When TaNbWSe4S2 in Cm is calculated with r2SCAN+D3(BJ)-ATM (remark: doubtful: it includes the strain energy of another functional's geometry), the energy of mixing from TaNbWS6 and TaNbWSe6 in the Cm structure is -3.773 meV/atom.